Computed values

An O atom (bonded to 2 In and 1 Ga; 2.53 Å from the defect) at an O vacancy holding one H (charge +1; as H on metal; the missing O was bonded to 1 In, 2 Ga and 1 Zn; nearest metals Ga at 1.8 Å, Zn at 1.8 Å, In at 2.2 Å, Ga at 2.9 Å and In at 3.7 Å) in amorphous In-Ga-Zn oxide (In:Ga:Zn = 2:1:1) was studied in HSE06 on r2SCAN geometries (remark: such values missed their lab check; a learned potential made the glass; the sign means little, as η is near 1), where its NQCC C_Q for ¹⁷O equals 4.84 MHz.
Within HSE06 on r2SCAN geometries, an O atom (bonded to 4 In; 3.64 Å from the defect) at an O vacancy holding two H (charge +2; as one H on metal and a hydroxyl; the missing O was bonded to 2 In and 1 Ga; nearest metals Ga at 1.8 Å, In at 2.0 Å, In at 2.3 Å, In at 3.2 Å and In at 3.5 Å) in amorphous In-Ga-Zn oxide (In:Ga:Zn = 10:1:1) (remark: such values missed their lab check; a learned potential made the glass) is found to have a NQCC C_Q for ¹⁷O of 1.71 MHz.
An O atom (bonded to 2 In and 2 Zn; 2.97 Å from the defect) at an O vacancy holding one H (charge -1; as H on metal; the missing O was bonded to 1 In, 1 Ga and 2 Zn; nearest metals In at 1.7 Å, Zn at 2.1 Å, Zn at 2.2 Å, Ga at 2.6 Å and Ga at 3.5 Å) in non-crystalline In–Ga–Zn oxide with [In]:[Ga]:[Zn] = 1:1:2 was studied in r2SCAN (remark: such values missed their lab check; a learned potential made the glass; metals trap two of the electrons, and in HSE06 such forms are almost never as stable as charge +1), where its NQCC C_Q for ¹⁷O equals 1.94 MHz and its electric field gradient asymmetry parameter equals 0.22.
Within HSE06 on r2SCAN geometries, an O atom (bonded to 2 In and 1 Ga; 2.87 Å from the defect) at an O vacancy holding two H (charge +2; as one H on metal and a hydroxyl; the missing O was bonded to 2 In, 1 Ga and 1 Zn; nearest metals Zn at 1.8 Å, Ga at 1.9 Å, In at 2.8 Å, In at 2.8 Å and In at 3.2 Å) in non-crystalline In–Ga–Zn oxide with [In]:[Ga]:[Zn] = 3:2:1 (remark: such values missed their lab check; a learned potential made the glass) is found to have a NQCC C_Q for ¹⁷O of 3.50 MHz.
An O atom (bonded to 2 In and 1 Ga at 1.82 to 2.22 Å) in non-crystalline In–Ga–Zn oxide with [In]:[Ga]:[Zn] = 4:1:1 (defect-free, melt-quenched sample 7) was studied in HSE06 on r2SCAN geometries (remark: such values missed their lab check; a learned potential made the glass), where its NQCC C_Q for ¹⁷O equals 4.94 MHz.
An O atom (bonded to 3 Ga; 3.85 Å from the defect) at interstitial H (charge +1; as a hydroxyl; nearest metals Ga at 2.5 Å, Ga at 2.5 Å, Ga at 2.7 Å, Ga at 2.9 Å and Ga at 3.1 Å) in non-crystalline Ga2O3 was studied in HSE06 on r2SCAN geometries (remark: such values missed their lab check; a learned potential made the glass), where its NQCC C_Q for ¹⁷O equals 6.55 MHz.
Within HSE06 on r2SCAN geometries, an O atom (bonded to 2 In and 1 Ga; 2.60 Å from the defect) at interstitial H (charge -1; as H on metal; nearest metals In at 1.8 Å, In at 2.1 Å, In at 3.1 Å, Ga at 3.3 Å and Ga at 3.3 Å) in amorphous InGaO_x (In/Ga = 1/1) (remark: such values missed their lab check; a learned potential made the glass; usually not the lowest form at this charge; includes a lasting rearrangement of the glass) is found to have a NQCC C_Q for ¹⁷O of 5.25 MHz.
An O atom (bonded to 2 Ga and 1 Zn; 3.83 Å from the defect) at interstitial H (charge -1; as a hydroxyl; nearest metals Ga at 2.4 Å, Ga at 2.4 Å, Ga at 2.7 Å, Zn at 2.8 Å and Ga at 3.1 Å) in amorphous GaZnO_x (Ga/Zn = 2/1) was studied in r2SCAN (remark: such values missed their lab check; a learned potential made the glass; metals trap two of the electrons; includes a lasting rearrangement of the glass), where its NQCC C_Q for ¹⁷O equals 4.69 MHz and its electric field gradient asymmetry parameter equals 0.82.
Within LAK on r2SCAN geometries, an O atom (bonded to 2 In and 2 Ga; 3.99 Å from the defect) at interstitial H (charge +1; as a hydroxyl; nearest metals Ga at 2.2 Å, In at 2.6 Å, In at 3.0 Å, Ga at 3.1 Å and In at 3.2 Å) in amorphous InGaO_x (In/Ga = 3/1) (remark: such values missed their lab check; a learned potential made the glass) is found to have a NQCC C_Q for ¹⁷O of 2.66 MHz.
An O atom (bonded to 3 Ga; 2.75 Å from the defect) at interstitial H (charge -1; as a hydroxyl; nearest metals Ga at 2.3 Å, Ga at 2.5 Å, Ga at 2.6 Å, Ga at 2.7 Å and Ga at 2.9 Å) in amorphous InGaO_x (In/Ga = 1/5) was studied in HSE06 on r2SCAN geometries (remark: such values missed their lab check; a learned potential made the glass; metals trap two of the electrons, and in HSE06 such forms are almost never as stable as charge +1; includes a lasting rearrangement of the glass), where its NQCC C_Q for ¹⁷O equals 6.80 MHz.
An O atom (bonded to 2 In, 1 Ga and 1 Zn at 1.89 to 2.31 Å) in amorphous In-Ga-Zn oxide (In:Ga:Zn = 2:1:3) (defect-free, quenched sample 4) was studied in HSE06 on r2SCAN geometries (remark: such values missed their lab check; a learned potential made the glass), where its NQCC C_Q for ¹⁷O equals 2.29 MHz.
Within HSE06 on r2SCAN geometries, an O atom (bonded to 2 Ga and 1 Zn; to 1 In, 2 Ga and 1 Zn without the defect; 2.53 Å from the defect) at an O vacancy (charge +2; the missing O was bonded to 1 Ga and 2 Zn; nearest metals Zn at 2.1 Å, Ga at 2.1 Å, Zn at 2.9 Å, In at 2.9 Å and Ga at 3.1 Å) in InGaZnO4 (amorphous, quench rate = 3 K/ps) (remark: such values missed their lab check; a learned potential made the glass; includes a lasting rearrangement of the glass) is found to have a NQCC C_Q for ¹⁷O of 6.67 MHz.